Crystal  Space group  Theory  Energy of adsorption of H₂O at a metal or metalloid ion site [eV]  Energy of adsorption of NH₃ at a metal or metalloid ion site [eV]  Cation-site adsorption energy of H₂O relative to that of NH₃ [eV]
CaV₄O₁₀(001) surface  #2  r2SCAN+U  -0.55  -0.55  0.00